Computed values

We ran DFT (r2SCAN) on amorphous Al–Zr–Ti–O (23.5 at.% Al, 11.2 at.% Zr, 2.6 at.% Ti and 62.8 at.% O) (remark: a learned potential made the glass) and found that its low-frequency dielectric constant is 13.9.
We ran DFT (r2SCAN) on amorphous Ge34Se66 (remark: a learned potential made the glass) and found that its low-frequency dielectric constant is 8.95.
When amorphous Ge22Se47Te31 is calculated with DFT (r2SCAN) (remark: a learned potential made the glass), the low-frequency dielectric constant is 17.1.
We ran DFT (r2SCAN) on amorphous Si63Ca37 oxynitride with 48% N (remark: a learned potential made the glass) and found that its low-frequency dielectric constant is 10.6.